RPBE run on GB diffusion of Ta in the Σ5 (210)[001] symmetric tilt GB of fcc Cu (remark: the same calculation in r2SCAN missed its lab check; may depend on the cell's width) finished: Arrhenius activation energy for diffusion along [001], including any point-defect formation term = 0.98 eV, activation energy difference relative to bulk diffusion, along the easiest direction = -0.78 eV, activation energy in the easiest direction minus the bulk value, plus the segregation energy = -1.14 eV
GGA-PBEsol run on P diffusion along the Σ7(321)[-111] STGB in fcc Ir (remark: the same calculation in r2SCAN missed its lab check) finished: Arrhenius activation energy for diffusion along [-111], including any point-defect formation term = 1.94 eV, Arrhenius activation energy for diffusion along [1-45], including any point-defect formation term = 2.62 eV, activation energy difference relative to bulk diffusion, along the easiest direction = -0.65 eV, activation energy in the easiest direction minus the bulk value, plus the segregation energy = -2.59 eV
RPBE run on W diffusion along the (20-21)[1-210] symmetric tilt grain boundary in hcp Ru (remark: the same calculation in r2SCAN missed its lab check) finished: Arrhenius activation energy for diffusion along [1-210], including any point-defect formation term = 2.95 eV, Arrhenius activation energy for diffusion along [10-1-4], including any point-defect formation term = 4.10 eV, activation energy difference relative to bulk diffusion, along the easiest direction = -1.96 eV, activation energy in the easiest direction minus the bulk value, plus the segregation energy = -2.14 eV
GGA-PBEsol run on W diffusion along the coincidence interface of Mo(110) with Si-terminated 3C-SiC(111), periodic interface cell with 6:5 surface cells, 19.5° between the lattices, SiC strain 2.3% × 0.2% (remark: the same calculation in r2SCAN missed its lab check; an idealized interface; may depend on the cell's width) finished: Arrhenius activation energy for diffusion along [-111], including any point-defect formation term = 3.43 eV, Arrhenius activation energy for diffusion along [1-12], including any point-defect formation term = 3.43 eV, activation energy difference relative to bulk diffusion, along the easiest direction = -1.05 eV, activation energy in the easiest direction minus the bulk value, plus the segregation energy = -1.04 eV
GGA-PBEsol run on S atom migration along the coincidence-matched Ir(111)/TiN(111) heterointerface with N-terminated TiN, periodic interface cell with 16:13 surface cells, 13.9° between the lattices, TiN strain 0.8% × 0.8% (remark: the same calculation in r2SCAN missed its lab check; an idealized interface) finished: Arrhenius activation energy for diffusion along [-101], including any point-defect formation term = 1.50 eV, Arrhenius activation energy for diffusion along [1-21], including any point-defect formation term = 1.50 eV, activation energy difference relative to bulk diffusion, along the easiest direction = -1.51 eV, activation energy in the easiest direction minus the bulk value, plus the segregation energy = -4.12 eV